Calculated properties

Compound	Space group	Case	Functional	Remark	Result
metathesis reaction WHCl5 + BH3 → WH2Cl4 + BH2Cl in the gas phase	-	-	PBE0-D3(BJ)//ωB97X-D3(BJ)	not checked against measurements	reaction enthalpy at 298 K -66.5 kJ/mol
Cl* on Si-terminated tetragonal MoSi2(112) pre-covered with 9.7 CO nm⁻²	-	surface cell area 1.24 nm²	rev-vdW-DF2	the surface itself rearranges; the layer rearranges into a lower form than its reference; the layer has a lower arrangement that the search missed; may include a further rebuilding of the surface	shortest bond from adsorbate Cl to surface Si 2.09 Å
tetragonal F2Mg	-	Bi_Mg defect, atoms exchanged with reservoirs of the pure elements	hybrid DFT (HSE06)	not checked against measurements	formation energy with Fermi level at valence band top (charge -1) 16.28 eV; formation energy with Fermi level at valence band top (charge -2) 24.97 eV; formation energy with Fermi level at valence band top (charge -3) 34.04 eV
AlNi	Pm-3m	argon atoms randomly occupying aluminum lattice sites, concentration 12% on the aluminum sublattice, 6.1 per 100 sites overall, frozen ions, orientationally averaged	LDA + Kubo-Greenwood on PBEsol geometries	the lattice partly rebuilt itself on relaxing; a cell changed shape, which a film might not allow	residual resistivity 70.6 μΩ cm; residual resistivity per defect concentration 12 μΩ cm per % of sites